Computed values

La4ZrSc3Bi2Sb2 in C2 was studied in PET-OMat-S (machine-learned potential), where its volume equals 29 Å3/atom.
Within DFT-PBEsol, Li2ZnSiSeSTe2 in P1 is found to have a volume of 24 Å3/atom.
monoclinic Fe₂Pd₃Ni in C2/m, No. 12 was studied in EAM (force field), where its volume equals 13 Å3/atom.
triclinic Ge₃Se₅O in P1, No. 1 was studied in DFT-r2SCAN, where its volume equals 26 Å3/atom.
monoclinic Ba₂Zn₄Si₃GeO₁₄ in Pm, No. 6 was studied in MACE-MPA-0 (machine-learned potential), where its volume equals 15 Å3/atom.
Within EAM (force field), Au5Ni4 in I4/mmm is found to have a volume of 14 Å3/atom.
Within EAM (force field), tetragonal FeNi₆ in I4/mmm, No. 139 is found to have a volume of 11 Å3/atom.
rhombohedral Sr₂RuGa in R3m, No. 160 was studied in PET-OMAD-S (machine-learned potential), where its volume equals 32 Å3/atom.